Simulation summary

HSE06 on r2SCAN geometries run on amorphous ternary oxide containing indium and zinc in a mole ratio of 1 to 3, O atom (bonded to 1 In and 2 Zn; to 1 In and 3 Zn without the defect; 3.51 Å from the defect) at an O vacancy (charge 0; the missing O was bonded to 4 Zn; nearest metals Zn at 1.2 Å, Zn at 1.5 Å, Zn at 2.6 Å, Zn at 3.0 Å and Zn at 3.0 Å) (remark: such values missed their lab check; a learned potential made the glass; it may ionize in a larger cell; includes a lasting rearrangement of the glass; the sign means little, as η is near 1) finished: electric quadrupole coupling constant C_Q of the O-17 nucleus = -4.03 MHz
r2SCAN with semicore states run on amorphous ternary oxide containing gallium and zinc in a mole ratio of 2 to 1, O atom (bonded to 2 Ga and 1 Zn at 1.79 to 1.98 Å), undefected host, quenched structure no. 7 (remark: such values missed their lab check; a learned potential made the glass) finished: electric quadrupole coupling constant C_Q of the O-17 nucleus = 5.78 MHz